First-principles data

| Compound | Symmetry | System | Method | Calculated smallest direct gap [eV] | measured |
|---|---|---|---|---|---|
| NaSbO₃ | P4/mbm | P = 8 GPa | r2SCAN+SOC | 2.946 | NaSbO3 (ilmenite, R-3) at ambient pressure: band gap 3.6 eV |